Calculated properties

initially clean m-HfO2(-111) after O → 2 Br exchange at 3.1 O sites per nm², reaction O(surface) + Br2(g) → 2 Br(surface) + 1/2 O2(g), surface unit cell of 1.31 nm² by r²SCAN+rVV10 (remark: not checked against measurements) -> ΔE_r averaged over coverage from 0 to this value -0.42 eV
amorphous In-Ga oxide (In:Ga = 1:1), O atom (bonded to 2 In and 1 Ga; to 3 In and 1 Ga without the defect; 2.29 Å from the defect) at an O vacancy holding one H (charge +1; as H on metal; the missing O was bonded to 3 In; nearest metals In at 2.0 Å, In at 2.2 Å, In at 2.5 Å, Ga at 3.4 Å and In at 3.4 Å) by LAK on r²SCAN geometries (remark: such values missed their lab check; a learned potential made the glass) -> C_Q (e²qQ/h) of ¹⁷O 3.65 MHz
the reaction SiI2CH3* → SiICH3* + I* on Si-terminated hexagonal MoSi2(10-11) by rev-vdW-DF2 (remark: not checked against measurements; the surface itself rearranges) -> surface reaction energy ΔE, each adsorbate in its own cell -0.86 eV
SiO2 on InGaZnO4 (both amorphous), model's only O atom bonded to three Zn and one In in the amorphous InGaZnO4 in a stack by PBEsol on HSE06 geometries (remark: atoms' shifts narrowly missed their lab check; one small model of the interface) -> O 1s ΔBE (initial state) vs. the a-InGaZnO4 interior average -0.15 eV
SiHOC(CH3)(CHC(CH3)(O)) adsorbed on Ni/Si-terminated NiSi(111) by r²SCAN+rVV10//rev-vdW-DF2 (remark: the same calculation in rev-vdW-DF2 missed its lab check) -> formation energy referenced to gas-phase CH4, H2O, SiH4 and H2 3.12 eV
nickel interstitial embedded in the layer of an unsupported 2H-WSe2 monolayer by hybrid DFT (HSE06) (remark: the same atoms are lower as another defect; a charge is only barely stable; such values missed their lab check) -> (0/−) charge transition level above the VBM 2.07 eV, (0/−) charge transition level below the CBM 0.01 eV, ε(0/-1) − E_vac -3.41 eV
the aqueous cleavage of the Si-N bond of Si(NHSiH3)(OH)2-NHSiH3 (a cluster model of silicon nitride) by HF, 3 further explicit waters, etchant at 1 mol/L, associative path by ωB97M-V/SMD//B3LYP-D4 (remark: this method missed its lab check; the change with temperature is unreliable; another path, with a much lower barrier, may be taken instead; ωB97M-V's Si-N barriers are far below those from measured etch rates) -> Gibbs free energy of activation ΔG‡ at 80 °C for the greatest climb from the reactants or any previously reached minimum 62.8 kJ mol⁻¹, base-10 logarithm of the per-bond Eyring rate in s⁻¹ at 80 °C and an etchant concentration of 1 mol L⁻¹ 3.6
tetragonal dihafnium silicide (I4/mcm, #140), single Hf self-diffusion hop by the vacancy mechanism, d = 3.11 Å, Δ(x, y, z) = (0.19, -0.19, -0.5) in fractional coordinates by DFT (r2SCAN) (remark: not checked against measurements) -> migration barrier 1.93 eV
single Sr atom on S-deficient freestanding monolayer 1H-TaS2, one S atom removed from the top surface by RPBE on rev-vdW-DF2 geometries (remark: not checked against measurements) -> penetration barrier from above, relative to the landing site 5.47 eV, through-layer migration barrier for an atom landing on the lower face, relative to its landing site 5.46 eV
2H-aluminium nitride, point defect Fe_Al by DFT (r2SCAN) -> number of unpaired electrons per defect of charge +2 3, number of unpaired electrons per defect of charge +1 4, number of unpaired electrons per defect of charge 0 5, number of unpaired electrons per defect of charge -1 4, on-site magnetic moment of Fe in the +2 charge state, integrated over the PAW sphere 2.67 μB, on-site magnetic moment of Fe in the +1 charge state, integrated over the PAW sphere 3.35 μB
gaseous TaO2, name: tantalum dioxide by binary-encounter-Bethe (BEB) theory on Hartree-Fock orbitals with an ωB97M-V threshold (remark: not checked against measurements; Hartree-Fock's electronic state may differ from DFT's) -> peak electron-impact total ionization cross section (TICS) 7.26 Å², incident electron energy at maximum ionization cross section 83 eV
wurtzite Ga0.75Sc0.25N with B on 16.7% of the cation sites, stress-free, one quasi-random Ga28Sc12B8N48 cell, uniform polarization reversal through the layered hexagonal structure by r²SCAN+rVV10 (remark: this method missed its lab check; real films switch at far lower fields) -> forward-switching intrinsic E_c, from the steepest gradient of the energy–polarization path 25.9 MV/cm, E_c (intrinsic, max. path slope, backward) 25.3 MV/cm